{"formula": "Ge(100)-(2×1), with one H on each dimer atom versus methylated amorphous SiO2 (a model of SiOCH), with 2.8 Si-CH3 and 1.4 OH per nm²", "case": "initial uptake of bis(ethylcyclopentadienyl)ruthenium with no inhibitor, 10 Pa precursor partial pressure", "xc": "transition-state theory on rev-vdW-DF2//r2SCAN+rVV10 (no better than guessing on published processes)", "remark": "this method missed its lab check on sticking probabilities; first steps on ideal surfaces, not a film's selectivity; one patch of a glass that a learned potential made; the slab may have a lower form; this approach missed its lab check on selectivity; uptake on SiOCH may be too high", "log10 of the uptake rate on H-terminated Ge over that on SiOCH (250 °C)": 1.9, "log10 of the uptake rate on H-terminated Ge over that on SiOCH (350 °C)": 1.8}